* orthorhombic Ti₆Cu₄InPb₅ in Amm2: PET-OMat-S (machine-learned potential) (remark: doubtful: the cell and its end members may not have kept one structure) enthalpy of mixing ΔH_mix from the P6̄2m end members Ti₃Cu₂In₃ and Ti₃Cu₂Pb₃ 1.979 meV atom⁻¹
* orthorhombic Ti₆Cu₄In₃Pb₃ in Amm2: PBEsol (remark: doubtful: the cell and its end members may not have kept one structure) enthalpy of mixing ΔH_mix from the P6̄2m end members Ti₃Cu₂In₃ and Ti₃Cu₂Pb₃ -7.852 meV atom⁻¹